DFT results

| Crystal | System | Method | Remark | Result |
|---|---|---|---|---|
| TiO2(101) (anatase, clean surface) | surface Ti atom (bonded to 5 O, and to N of the adsorbate; 0.6 Å below the adsorbate-free surface's top heavy atom) beside intact adsorbed SiMe3(NMe2), adsorbed at a surface density of 0.86 × 10¹⁴ per cm² | r²SCAN+rVV10 | - | distance from Ti to its nearest bonded O neighbour 1.83 Å; largest bonded Ti–O distance 2.07 Å; Ti–N bond length to the adsorbate 2.39 Å |
| pristine wurtzite ZnO(10-10) | Ti atom (in C9H21O3Ti; bonded to 3 O, and to 2 O and Zn of the surface) of the adsorbed product of the step Ti(OiPr)4 → Ti(OiPr)3* + OiPr*, adsorbed at a surface density of 0.75 × 10¹⁴ per cm² | r²SCAN+rVV10 | the product may have lower forms | distance from Ti to its nearest bonded O neighbour 1.77 Å; largest bonded Ti–O distance 1.96 Å; min. Ti-O bond length (to surface) 1.96 Å; maximum bond length r_max(Ti–O_surf) 2.02 Å; distance from adsorbate Ti to the bonded surface Zn atom 2.62 Å; height h above the top non-H atom of the adsorbate-free slab 1.3 Å |